With RPBE//rev-vdW-DF2, we obtain for Al(C2H5)3 on Al/Cu-terminated θ-CuAl2(101) (remark: the same calculation in rev-vdW-DF2 missed its lab check; some starts fell apart, so it may be short-lived) an adsorption energy (negative if bound) of 0.08 eV and a formation energy (against Al(s), CH4(g) and H2(g)) of 5.04 eV.
With r²SCAN+rVV10//rev-vdW-DF2, we obtain for AlH3(N(CH3)3) adsorbed on Al-terminated Al3Ti(110) precovered with 3.6 N(CH3)2 per nm² (1.4 nm² cell) (remark: the same calculation in rev-vdW-DF2 missed its lab check on clean surfaces; an adsorbed state may be short-lived; it may split as it lands) an adsorption energy (negative if bound) of -0.53 eV.
With r²SCAN+rVV10//rev-vdW-DF2, we obtain for SiF3N(CH3)2 on the Ni/Si-terminated NiSi(010) surface (b < a < c setting) (remark: the same calculation in rev-vdW-DF2 missed its lab check) an adsorption energy (negative if bound) of -0.80 eV and a formation energy (against CH4(g), NH3(g), SiH4(g), HF(g) and H2(g)) of -3.45 eV.
With r²SCAN+rVV10//rev-vdW-DF2, we obtain for Zn(C2H5)2(ads) on Zn-precovered Ru(0001) with an Zn areal density of 15.7 × 10^14 cm⁻² (1.02 nm² cell) (remark: the same calculation in rev-vdW-DF2 missed its lab check on clean surfaces) an adsorption energy (negative if bound) of -0.78 eV.
With r²SCAN+rVV10//rev-vdW-DF2, we obtain for Rh(CH2CHCH2)3 on CO/Rh(211) at a precoverage of 7.3 CO/nm² (1.78 nm² cell) (remark: the same calculation in rev-vdW-DF2 missed its lab check on clean surfaces; an adsorbed state may be short-lived; the slab's lower magnetic state isn't used) an adsorption energy (negative if bound) of -3.25 eV.
Calculations on Si2H6 at the mono-Cl-terminated Si(111) surface, one Cl per topmost Si (coverage 0.87 per nm², intact) with ωB97M-V//r²SCAN+rVV10 (remark: not checked against measurements; at best metastable, as a reacted form is lower in r2SCAN+rVV10) yield an adsorption energy (negative if bound) of -0.25 eV.
Calculations on MoF6(ads) on clean Ta(110) (coverage 0.81 per nm², intact) with vdW-DF2 (remark: the same calculation in r2SCAN+rVV10 missed its lab check; partly dissociated, with a bond stretched by over 18%; at best metastable, as a reacted form is lower in r2SCAN+rVV10) yield an adsorption energy (negative if bound) of -3.81 eV.
With rev-vdW-DF2//r²SCAN+rVV10, we obtain for SiMe2(NMe2)2 adsorbed on hydroxylated wurtzite ZnO(0001), with 5.6 bridging OH per nm² (coverage 0.92 per nm², intact) (remark: not checked against measurements; the slab has an unscreened polarization field; a bond of the surface opens) an adsorption energy (negative if bound) of -0.99 eV.